First-principles data

When a (010) thin film of La1 P1 Te1 (≈8-Å-thick layer, indices in the ordered crystal's lattice basis) is calculated with r2SCAN, the ionization energy is 4.55 eV.
We ran r2SCAN+D4 on a (10$\bar{1}$0)-oriented tellurium trioxide surface (R$\bar{3}$c) (thickness t = 4.3 Å) (remark: doubtful: the cells may differ in a second way, such as a distortion that only some of them made, so their differences needn't come from the stated change) and found that its ionization energy is 9.32 eV.
When a (110)-oriented Ba2 Na1 O6 Ru1 surface (Fm$\bar{3}$m) (thickness t = 11.6 Å) is calculated with HSE06, the ionization energy is 5.82 eV.
We ran r2SCAN on the (100) surface of MgZn2Se2Te (Imm2) (4.1 Å film) and found that its ionization energy is 6.14 eV.
When the (100) surface of Ga3Al2N2P3 (I-4m2) (5.4 Å film) is calculated with PBEsol, the ionization energy is 4.85 eV.
When a (110)-oriented Au1 C2 K1 surface (P4/mmm) (thickness t = 9.0 Å) is calculated with HSE06, the ionization energy is 5.51 eV.
When an isolated sheet of Hf2 S3 Te1 (C2/m) (3L) is calculated with HISS+SOC (remark: doubtful: this k-mesh is coarse for a metal), the ionization energy is 5.57 eV.
When the (010) surface of SiS2 (Pna21) (11.6 Å film) is calculated with PBEsol, the ionization energy is 6.63 eV.
We ran r2SCAN+SOC on the (100) surface of BaS3 (Aea2) (10.3 Å film) and found that its ionization energy is 4.45 eV.
When a (110)-oriented Pb4 S1 Se4 Sn1 surface (C2/m) (thickness t = 8.1 Å) is calculated with HSE06, the ionization energy is 4.98 eV.
We ran HSEsol on a (111)-oriented Cl6 Rb2 Re1 surface (Fm$\bar{3}$m) (thickness t = 5.7 Å) (remark: not the ground state) and found that its ionization energy is 6.54 eV.
We ran rSCAN on the (010) surface of Sr3SSe2 (Immm) (9.2 Å film) and found that its ionization energy is 4.74 eV.
We ran HSE06 on a (100)-oriented As2 Ba1 Mg1 Sr1 surface (Cmc2$_1$) (thickness t = 9.0 Å) and found that its ionization energy is 3.73 eV.
We ran HSE12s on the (100) surface of BaZrWN4 (P21/m) (10.9 Å film) and found that its ionization energy is 5.38 eV.
We ran PBEsol on a (100)-oriented F5 K2 Ti1 surface (Immm) (thickness t = 6.0 Å) and found that its ionization energy is 1.64 eV.
When Cl$_{Br}$ (next to 3 Mn) in a sheet of Br6 Mn2 Pb1 (1 of 18 replaced) is calculated with BEEF-vdW, the ionization energy is 6.57 eV.
When a (110)-oriented nickel(II) tungstate surface (P2/c) (thickness t = 10.6 Å) is calculated with PBEsol (remark: not the ground state), the ionization energy is 7.15 eV.
We ran HSE06+D3(BJ) on an isolated sheet of CDW phase of 1T-titanium diselenide (number of layers: 1) and found that its ionization energy is 5.50 eV.
We ran BEEF-vdW on a (100)-oriented Cl5 Fr2 Mo1 O1 surface (I4mm) (thickness t = 10.9 Å) and found that its ionization energy is 5.71 eV.
We ran HSE06 on a (11$\bar{2}$0)-oriented As2 Cs3 Na2 Rb1 surface (P3m1) (thickness t = 8.1 Å) and found that its ionization energy is 2.32 eV.
We ran rVV10 on a sheet of Li2SeI6 (R-3) (1 layer) and found that its ionization energy is 6.36 eV.
We ran HSE06 on a (110)-oriented Ag2 Br4 Pb1 surface (C2/m) (thickness t = 12.7 Å) and found that its ionization energy is 6.91 eV.
When a (101)-oriented Mg1 N2 Zr1 surface (I4$_1$/amd) (thickness t = 8.0 Å) is calculated with TM, the ionization energy is 4.35 eV.
We ran MS1 on a (010)-oriented Cd2 S1 Te1 surface (Pmc2$_1$) (thickness t = 7.5 Å) and found that its ionization energy is 5.24 eV.